HfNi₃O₅ (P2₁/c) was studied in r²SCAN+U, where its density equals 7.73 g/cm³ and its energy above competing phases equals 51 meV/atom.

Within r²SCAN+rVV10, TiZn₂Te₄ (P3) (no spin) is found to have a density of 5.31 g/cm³, a cohesive energy of 3.17 eV/atom and a states at Fermi level of 0.209 per eV per atom.

Within r²SCAN+U, Co₂NaO₄ (I4₁/amd) is found to have a density of 4.81 g/cm³ and an energy above competing phases of 114 meV/atom.

Within r²SCAN, Ir₃NiCa₄O₁₄ (R3̄m) is found to have a density of 6.53 g/cm³, an energy above competing phases of 20 meV/atom, a cohesive energy of 5.14 eV/atom and a states at Fermi level of 0.41 per eV per atom.